formula	symmetry	system	method	result
cubic Au4OS	P-43m	-	revPBE	hole mass (harmonic mean over directions) 0.291 m_e
Ga4AlAs5	I-4	-0.8% biaxial strain in the (001) plane	PBEsol	hole mass (harmonic mean over directions) 0.106 m_e; energy relative to the unstrained cell 1.048 meV/atom; mean in-plane stress, positive in tension -0.917 GPa